1. Ca2AlNO2 (Cmc21): LDA volume per atom 14 Å^3/atom
2. In<sub>4</sub>PAsSb<sub>2</sub> (R3m, #160), under 1.5 GPa pressure: MACE-MPA-0+D3(BJ) (machine-learned potential) volume per atom 30 Å^3/atom
3. La<sub>4</sub>Al<sub>3</sub>GaO<sub>12</sub> (P-1, #2): HSE06 volume per atom 11 Å^3/atom
4. La<sub>3</sub>ZnN (P4/mmm, #123): LDA volume per atom 23 Å^3/atom
5. BaAg<sub>2</sub>SiS<sub>3</sub>Se (P1, #1): AM05 volume per atom 23 Å^3/atom
6. Co<sub>4</sub>GaAlSn<sub>2</sub> (Pmmm, #47): HSE12s (remark: doubtful) volume per atom 17 Å^3/atom
7. W<sub>4</sub>AlGe (I422, #97): PBEsol volume per atom 15 Å^3/atom
8. Li2HgCl4 (I-42m), at 0.5 GPa: PET-MAD-S 1.6 (machine-learned potential) volume per atom 24 Å^3/atom
9. SnGe<sub>4</sub> (R3m, #160), under 6 GPa pressure: LDA volume per atom 22 Å^3/atom
10. RbSrCaO6I (R3), at 10 GPa: PBEsol volume per atom 14 Å^3/atom
11. Ga2NSb (Pmc21), at 4 GPa: r2SCAN volume per atom 18 Å^3/atom
12. Ca<sub>2</sub>Mg<sub>2</sub>AsS<sub>2</sub>Cl (Imm2, #44): PET-MAD-S 1.6 (machine-learned potential) volume per atom 22 Å^3/atom